{"compound": "P on Si's site with added H near the interface of SiO2 on Si(001)", "system": "2.7 Å into the Si from interface 1", "method": "HSE06", "remark": "one site in one model; includes a wider rearrangement of the stack; not checked against measurements", "binding energy Eb (> 0 if bound) with respect to the H interstitial 7.1 Å deep in Si, for EF at the Si VBM [eV]": 1.03, "H binding energy referenced to an interstitial site 7.1 Å inside the Si (Fermi level at the center of the Si bandgap, positive if favorable) [eV]": 2.15, "BE vs. interstitial H at depth 7.1 Å in Si (EF at Si CB edge, positive = bound) [eV]": 2.09}